{"compound": "GaNiMn2C", "space_group": "No. 123", "method": "r2SCAN", "energy of formation [eV/atom]": -0.13}
{"compound": "UO2Cl2·H2O", "space_group": "No. 11", "method": "r²SCAN+rVV10", "volume [Å³/atom]": 16.8}
{"compound": "CsIF", "space_group": "I4/mmm", "method": "r2SCAN", "density [g/cm³]": 4.48, "energy above competing phases [meV/atom]": 1, "cohesive energy [eV/atom]": 2.87}
{"compound": "SnCuPd2", "space_group": "No. 51", "method": "r2SCAN", "density [g/cm³]": 10.66, "energy above competing phases [meV/atom]": 73, "cohesive energy [eV/atom]": 4.16, "states at Fermi level [per eV per atom]": 0.56, "experiment": "SnCuPd2 (cabriite, Pmmm): density 10.7 g/cm³ (calculated from measured cell, X-ray)"}
{"compound": "HCl3O", "space_group": "No. 4", "method": "r²SCAN+D4", "volume [Å³/atom]": 22.7}
{"compound": "Fe2MnSe4", "space_group": "No. 121", "method": "r2SCAN", "largest atomic moment [μB]": 4.22}
{"compound": "SnF3", "space_group": "No. 74", "method": "PBE", "volume [Å³/atom]": 27.2}
{"compound": "AlFeBaO4", "space_group": "No. 173", "method": "r²SCAN+U", "density [g/cm³]": 4.29, "energy above competing phases [meV/atom]": 38}